r²SCAN+rVV10 predicts that SrAl2Cl8 (space group P2/c) has an elastic stiffness C44 of 9.2 GPa, an elastic stiffness C55 of 5.2 GPa, an elastic stiffness C66 of 2.4 GPa, an elastic stiffness C15 of 1.6 GPa, an elastic stiffness C25 of 1.1 GPa and an elastic stiffness C35 of -1.9 GPa.
r2SCAN meta-GGA gives monoclinic Al9 La2 Pt3 (space group C2/c) an elastic stiffness C11 of 243 GPa, an elastic stiffness C12 of 72.8 GPa, an elastic stiffness C13 of 67.7 GPa, an elastic stiffness C22 of 243 GPa, an elastic stiffness C23 of 64.4 GPa and an elastic stiffness C33 of 174 GPa.